DFT results

polar orthorhombic (Pca21) ZrO2 with Ti on 6.25% of the cation sites, (111) film at +1% biaxial strain, one quasi-random Zr30Ti2O64 cell, single domain, axis 1 the long one and 3 along the polarization as counted from fluorite by DFT-PBEsol (remark: not checked against measurements) → substrate-clamped piezoelectric constant d33,f in the out-of-plane direction -1.59 pm/V
Si(001)-(2×1) with all other surface sites capped by H, reaction SiH2CH3* + H* → SiH2* + CH4(g) (elimination from an adsorbed fragment; the group's CH3 leaves with the other site's H) at neighbouring atoms of two dimers in one row (Si-SiH2CH3 and Si-H), surface cell area 2.36 nm² by r²SCAN+rVV10 (remark: not checked against measurements; the path's product lies well above the lowest) → reverse activation barrier measured from the adsorbed final state 0.43 eV
4H-SiC, Zn_Si defect, 4H polytype, Si(h) site, q = -2, no phonon-carrier scattering, directionally averaged by HSE06 (partly with r²SCAN force constants) + T-matrix and Boltzmann transport (remark: the same calculation in r2SCAN missed its lab check on dopants that give free carriers; the defect's scattering is probably a little low; from a small supercell, whose images affect the defect strongly) → κ_lat(300 K) at a defect concentration of 1×10¹⁷ cm⁻³ 469 W/m·K, κ_ph (T = 300 K, n_def = 1 × 10¹⁸ cm⁻³) 449 W/m·K, phononic thermal conductivity at 300 K with 1 × 10¹⁹ defects per cubic centimetre 366 W/m·K, k_ph (300 K, defect conc. 1e20 cm⁻³) 213 W/m·K, lattice thermal conductivity (LTC) with 1 × 10^21 defects/cm^3 at T = 300 K 94.8 W/m·K
pristine W(110), reaction [C2H3O2]* + Ru(tmm)(CO)3 → [C2H3O2]Ru(tmm)(CO)2* + CO (Ru(tmm)(CO)3 = tricarbonyl(trimethylenemethane)ruthenium) at a full inhibitor layer of acetic acid (bound by AcOH → C2H3O2* + ½ H2; 7.4 per nm²), 1.48 nm² surface unit cell by optB88-vdW//r²SCAN+rVV10 (remark: not checked against measurements; an unconfirmed saddle) → apparent activation energy relative to the separated reactants 1.24 eV, activation barrier relative to the adsorbed state 1.72 eV
Si-terminated TaSi2(10-12) with subsurface interstitial B, B: 1.0 at./nm², strongest-binding site 2.15–4.3 Å deep by BEEF-vdW on rescaled rev-vdW-DF2 geometries (remark: the same calculation in rev-vdW-DF2 missed its lab check on pure metals) → incorporation energy of B with μ_B = E(BH3) − 3/2 E(H2) (gas-phase molecules, negative when exothermic) -0.13 eV, E − E(B on surface) 0.69 eV
Ir(Me-amd)(CO) adsorbed on Si-terminated IrSi(011) (axes b < a < c), Me-amd: N,N'-dimethylacetamidinate by RPBE//rev-vdW-DF2 (remark: the same calculation in rev-vdW-DF2 missed its lab check) → energy of formation from Ir(s), CH4(g), NH3(g), H2O(g) and H2(g) 6.17 eV
antipolar Pbca ZrO2 co-doped with 3.12% Sc on the cation sublattice and 1.56% F on the anion sublattice, unstressed, disorder represented by a single Zr31ScO63F quasirandom cell by HSE06 on r²SCAN+rVV10 geometries (remark: not checked against measurements) → calculated band-gap energy (counting any defect levels) 5.48 eV
loss of H⁺ from the neutral complex [HfCl3(OH)(H2O)2] to give [HfCl3(OH)2(H2O)]⁻ in water by DLPNO-CCSD(T)/CBS//B3LYP-D4 plus ωB97M-V/SMD solvation with no outer waters and a literature proton hydration energy (remark: the same calculation in ωB97M-V/SMD missed its lab check; the method's mean absolute error on like measurements is 4.4 log units) → acid dissociation constant (pKa) at 25 °C 1.9
Ge (Fd-3m), V solute atom at an Ge lattice site, coherent TB on (111),, in the q = +1 charge state by HSE06 on r²SCAN geometries (VASP) (remark: not checked against measurements; the charge may not stay on the guest) → E_seg at the site nearest the fault plane, negative for binding 0.000 eV, E_seg at the most stable site near the fault, negative for binding -0.020 eV
gas-phase reaction SnHBr3 → SnHBr2 + Br by PBE0-D3(BJ) → Sn-Br bond length to the leaving ligand in the reactant 2.454 Å, total WMBO to the leaving ligand 0.89, relaxed force constant of the bond that breaks 199 N/m, Σq_Bader over the atoms of the leaving ligand, reactant state -0.47 e, bond snapping energy (electronic, unrelaxed fragments) 325 kJ mol⁻¹
P42/nmc-phase HfO2 whose cation sites are 6.25% In and whose O sites are 1.56% vacant, the vacancies compensating the dopant, epitaxially strained to the (111) plane of the polar phase at +2% biaxial strain, in its own lowest-energy orientation, single Hf30In2O63 SQS by DFT-PBEsol (remark: not checked against measurements; the tetragonal cell is distorted, and is tetragonal only on average) → mean optical dielectric constant 5.06
bare α-Al2O3(0001), band of the symmetric Si-C stretch of CH3 bonded to Si (mixed with the motion of the slab's own bonds; one mode per cell) at the reacting site after the step SiMe3(NMe2) → SiMe3* + NMe2*, 1.4 nm² cell by r²SCAN+rVV10 (remark: such values missed their lab check in r2SCAN+rVV10; the product may have lower forms) → wave number (harmonic) 659 cm⁻¹
180° domain wall on the (11-20) plane in wurtzite BN, armchair IDB, -2% biaxial strain in the c-plane by DFT-PBEsol (remark: not checked against measurements) → DW energy 1033.2 mJ/m², Peierls barrier of the domain wall per unit area 994.6 mJ/m², domain-to-domain polarization change, ΔP 441.7 μC/cm2
amorphous 2:1:1 indium-gallium-zinc oxide, O atom (bonded to 3 In and 1 Zn; 2.69 Å from the defect) at an O vacancy holding two H (charge +2; as one H on metal and a hydroxyl; the missing O was bonded to 3 In and 1 Zn; nearest metals Zn at 1.8 Å, In at 2.1 Å, In at 2.4 Å, In at 2.4 Å and Ga at 3.8 Å) by DFT-r2SCAN (remark: such values missed their lab check; a learned potential made the glass) → ¹⁷O C_Q 2.76 MHz, asymmetry parameter of the nuclear quadrupole interaction 0.35
cleavage of the Si–C bond in Si(CH2SiH3)(OH)2-CH2SiH3 (model cluster for SiC or SiCO) by aqueous F⁻, 1 M etchant, 3 more waters treated explicitly, associative channel by ωB97M-V/SMD//B3LYP-D4 (remark: this method missed its lab check) → gas-phase electronic energy component of the Gibbs free energy of activation at 25 °C -43.1 kJ mol⁻¹, implicit solvation contribution to the free energy barrier at 25 °C 117.7 kJ mol⁻¹, ZPE contribution to ΔG‡ at 25 °C 7.4 kJ mol⁻¹, thermal enthalpy contribution to the Gibbs free energy of activation at 25 °C -3.5 kJ mol⁻¹, entropic component of the activation free energy (−TΔS, 25 °C) 63.5 kJ mol⁻¹
gas-phase reaction MoOF4 + SiH3OH → Mo(OSiH3)(OH)F4, second reactant: a molecular model of a lone silanol, in its smallest model; surface modeled: silica by PW6B95-D3(BJ)//ωB97X-D3(BJ) (ωB97X-V for some structures) (remark: not checked against measurements) → activation enthalpy ΔH‡ at 298 K for the singlet pathway from isolated reactants 85.9 kJ mol⁻¹